{"compound": "manganese telluride", "system": "two-dimensional crystal, same cell size and shape as CuTe", "method": "DFT (PBE)", "D(E) averaged from about 0.2 eV below to about 0.2 eV above EF [states/eV per atom]": 0.781, "near-EF spin polarization [%]": 8.43, "maximum local spin moment [μ_B]": 1.779}
{"compound": "Al2B2N3Sb", "space_group": "P3m1", "method": "DFT (PBE)", "D(E) averaged from about 0.2 eV below to about 0.2 eV above EF [states/eV per atom]": 0.196}
{"compound": "lithium gallium germanide (LiGaGe)", "space_group": "P6₃mc", "system": "-1% biaxial strain parallel to (0001)", "method": "PBE+D3(BJ)", "remark": "doubtful", "D(E) averaged from about 0.2 eV below to about 0.2 eV above EF [states/eV per atom]": 0.067}
{"compound": "rutile niobium dioxide", "method": "LAK", "D(E) averaged from about 0.2 eV below to about 0.2 eV above EF [states/eV per atom]": 0.483}
{"compound": "RuCoNiSi6", "space_group": "P3m1", "system": "+2% uniaxial strain along [1-100]", "method": "DFT (PBEsol)", "D(E) averaged from about 0.2 eV below to about 0.2 eV above EF [states/eV per atom]": 0.347, "elastic strain energy [meV/atom]": 2.338, "uniaxial stress (tension positive) [GPa]": 2.747}
{"compound": "Hf2Zr3N5", "space_group": "C2/m", "system": "-2.4% biaxial strain in the (010) plane", "method": "optB88-vdW", "D(E) averaged from about 0.2 eV below to about 0.2 eV above EF [states/eV per atom]": 0.304}
{"compound": "Co2PI", "space_group": "P-6m2", "system": "on the lattice of Fe2PI", "method": "PW91", "D(E) averaged from about 0.2 eV below to about 0.2 eV above EF [states/eV per atom]": 1.400, "average vF [10⁵ m/s]": 1.687, "near-EF spin polarization [%]": -62.77, "maximum local spin moment [μ_B]": 0.822}
{"compound": "niobium phosphide", "space_group": "P6̄m2", "method": "WC", "D(E) averaged from about 0.2 eV below to about 0.2 eV above EF [states/eV per atom]": 0.255, "average vF [10⁵ m/s]": 3.123}
{"compound": "RhCo", "space_group": "R-3m", "method": "PW91", "remark": "not the ground state", "D(E) averaged from about 0.2 eV below to about 0.2 eV above EF [states/eV per atom]": 1.509, "average vF [10⁵ m/s]": 3.709, "near-EF spin polarization [%]": -7.35, "maximum local spin moment [μ_B]": 1.639}
{"compound": "tantalum nitride", "space_group": "P6₃/mmc", "system": "same cell size and shape as HfN", "method": "DFT (PBE)", "D(E) averaged from about 0.2 eV below to about 0.2 eV above EF [states/eV per atom]": 0.275}
{"compound": "hafnium titanium niobium nitride (HfTiNb₂N₄)", "space_group": "Pmm2", "system": "(001) biaxial strain, ε∥ = +1.5%, ε⊥ = 0", "method": "DFT (PBEsol)", "D(E) averaged from about 0.2 eV below to about 0.2 eV above EF [states/eV per atom]": 0.440, "elastic strain energy [meV/atom]": 10.04, "mean biaxial stress (tension positive) [GPa]": 10.22}
{"compound": "NbO₆SbSr₂", "space_group": "P4/mmm", "method": "DFT (PBE)", "D(E) averaged from about 0.2 eV below to about 0.2 eV above EF [states/eV per atom]": 0.170, "G_VRH [GPa]": 44.65, "VRH-averaged elastic modulus E [GPa]": 118.8, "elastic tensor component C11 [GPa]": 244.8, "elastic tensor component C12 [GPa]": 66.69, "elastic tensor component C13 [GPa]": 53.33}
{"compound": "intermetallic MoIr", "space_group": "R3̄m", "system": "+4.5% biaxial strain parallel to (0001)", "method": "DFT (r2SCAN)", "D(E) averaged from about 0.2 eV below to about 0.2 eV above EF [states/eV per atom]": 0.847, "average vF [10⁵ m/s]": 6.047, "elastic strain energy [meV/atom]": 110.8, "mean biaxial stress (tension positive) [GPa]": 24.30}
{"compound": "CoGe₂Ni₃Si₂", "space_group": "Pm", "system": "uniaxial strain ε = +1% along [001]", "method": "WC", "D(E) averaged from about 0.2 eV below to about 0.2 eV above EF [states/eV per atom]": 0.309}
{"compound": "SSeW", "space_group": "P2/m", "method": "rev-vdW-DF2", "D(E) averaged from about 0.2 eV below to about 0.2 eV above EF [states/eV per atom]": 0.399}
{"compound": "WO2", "space_group": "P42/mnm", "system": "on the lattice of SnO2", "method": "PW91", "D(E) averaged from about 0.2 eV below to about 0.2 eV above EF [states/eV per atom]": 0.959}
{"compound": "C₂GeSi₄Sn", "space_group": "Pm", "system": "+3% biaxial strain parallel to (100)", "method": "optB88-vdW", "D(E) averaged from about 0.2 eV below to about 0.2 eV above EF [states/eV per atom]": 0.164, "elastic strain energy [meV/atom]": 19.04, "mean biaxial stress (tension positive) [GPa]": 5.704}
{"compound": "SSe₃TiW", "space_group": "P3m1", "system": "+1% biaxial strain parallel to (0001)", "method": "GFN1-xTB (tight binding)", "D(E) averaged from about 0.2 eV below to about 0.2 eV above EF [states/eV per atom]": 0.290, "elastic strain energy [meV/atom]": 1.827, "mean biaxial stress (tension positive) [GPa]": 1.516}
{"compound": "NaGaSeTe", "space_group": "P4/mmm", "system": "on the lattice of CuGaSeTe", "method": "optB86b-vdW", "D(E) averaged from about 0.2 eV below to about 0.2 eV above EF [states/eV per atom]": 0.543, "average vF [10⁵ m/s]": 3.865}
{"compound": "rock-salt hafnium carbide", "space_group": "Fm3̄m", "system": "[001]–[110] shear strain: +1.12%", "method": "vdW-DF2", "D(E) averaged from about 0.2 eV below to about 0.2 eV above EF [states/eV per atom]": 0.141, "elastic strain energy [meV/atom]": 0.850, "stress in shear [GPa]": 1.843}
{"compound": "tin platinum telluride (SnPtTe₄)", "space_group": "P2/m", "method": "LAK", "D(E) averaged from about 0.2 eV below to about 0.2 eV above EF [states/eV per atom]": 0.308}
{"compound": "ordered Pt₂Ge₀.₅Si₀.₅", "space_group": "P6̄m2", "method": "DFT (PBEsol)", "D(E) averaged from about 0.2 eV below to about 0.2 eV above EF [states/eV per atom]": 0.454}
{"compound": "tin rhenium selenide (SnReSe₄)", "space_group": "P2/m", "system": "P = 0.5 GPa", "method": "DFT (PBE)", "D(E) averaged from about 0.2 eV below to about 0.2 eV above EF [states/eV per atom]": 0.653, "maximum local spin moment [μ_B]": 0.000}
{"compound": "intermetallic HgAg₃", "space_group": "Pm3̄m", "method": "DFT (PBE)", "D(E) averaged from about 0.2 eV below to about 0.2 eV above EF [states/eV per atom]": 0.268, "average vF [10⁵ m/s]": 12.93}
{"compound": "intermetallic TaTiIr₄", "space_group": "F4̄3m", "method": "DFT (PBEsol)", "D(E) averaged from about 0.2 eV below to about 0.2 eV above EF [states/eV per atom]": 1.296}
{"compound": "intermetallic Mn₄HgPb", "space_group": "P6̄m2", "system": "-1.2% biaxial strain parallel to (101̄0)", "method": "DFT (LDA)", "D(E) averaged from about 0.2 eV below to about 0.2 eV above EF [states/eV per atom]": 1.034, "near-EF spin polarization [%]": 18.66, "maximum local spin moment [μ_B]": 3.110}
{"compound": "Si2CGe", "space_group": "P3m1", "system": "+2% biaxial strain in the (0001) plane", "method": "DFT (PBEsol)", "D(E) averaged from about 0.2 eV below to about 0.2 eV above EF [states/eV per atom]": 0.135, "elastic strain energy [meV/atom]": 7.969, "mean biaxial stress (tension positive) [GPa]": 4.218}
{"compound": "CoO₂SSb", "space_group": "Pmm2", "method": "rev-vdW-DF2", "remark": "not the ground state", "D(E) averaged from about 0.2 eV below to about 0.2 eV above EF [states/eV per atom]": 0.414, "near-EF spin polarization [%]": -35.71, "maximum local spin moment [μ_B]": 1.647}
{"compound": "tungsten vanadium sulfide (WVS₄)", "space_group": "P6̄m2", "system": "uniaxial strain ε = -1% along [11̄00]", "method": "DFT (PBE)", "D(E) averaged from about 0.2 eV below to about 0.2 eV above EF [states/eV per atom]": 0.281, "near-EF spin polarization [%]": -38.04, "maximum local spin moment [μ_B]": 0.792}
{"compound": "niobium titanium silicide (NbTiSi₂)", "space_group": "P6̄m2", "method": "SCAN", "D(E) averaged from about 0.2 eV below to about 0.2 eV above EF [states/eV per atom]": 0.410, "average vF [10⁵ m/s]": 6.485}
{"compound": "ordered W₀.₅Mo₀.₅N", "space_group": "P3̄m1", "system": "(0001) biaxial strain, ε∥ = +3.6%, ε⊥ = 0", "method": "DFT (r2SCAN)", "D(E) averaged from about 0.2 eV below to about 0.2 eV above EF [states/eV per atom]": 0.450, "average vF [10⁵ m/s]": 7.086}
{"compound": "intermetallic TiW", "space_group": "Pm3̄m", "system": "uniaxial strain ε = -1.2% along [111]", "method": "DFT (PBE)", "D(E) averaged from about 0.2 eV below to about 0.2 eV above EF [states/eV per atom]": 1.679, "average vF [10⁵ m/s]": 4.426, "elastic strain energy [meV/atom]": 1.163, "uniaxial stress (tension positive) [GPa]": -1.750}